First-principles data

1. (100)-oriented orthorhombic IrNbSi surface in Pnma, 12.8 Å thick layer: PW91 (remark: doubtful: it includes the strain energy of another functional's geometry) E$_{surf}$ 3.11 J m-2
2. trigonal CNNbTa in P3m1, neutral Ta antisite on the Nb site, 36 atoms per supercell, pure elements as reference: PET-OMat-S (machine-learned potential) formation energy -0.15 eV
3. (0001)-oriented corundum-type gallium sesquioxide surface, 11.2 Å thick layer: HSE06@PBE theoretical minimum direct band gap 4.576 eV; vs experimental value: bulk Ga2O3 (α (corundum), R-3c): smallest direct gap = 5.3 eV
4. (100)-oriented orthorhombic NiPdSi$_2$ surface in Pmn2$_1$, 5.1 Å thick layer: DFT (PBE) mean density of states in a window of roughly ±0.2 eV centred on E$_F$ 0.391 states/eV per atom
5. HfTiNbVO8 in Cm: DFT (r2SCAN) volume 12.5 Å³/atom
6. (110)-oriented L10 NiPd surface, 7.5 Å thick layer: r²SCAN+rVV10 vacuum work function 4.96 eV
7. trigonal ZrTe$_2$ (zirconium(IV) telluride) in P$\bar{3}$m1, neutral H interstitial defect, biaxially strained by -0.75% in the (0001) plane, cell of 27 atoms: PBE+D3(BJ) maximum displacement of a host atom from its unrelaxed position 0.268 angstrom
8. monoclinic Hf$_2$S$_8$TiZr in P2/m: hybrid DFT (HSE06) theoretical band-gap energy 1.10 eV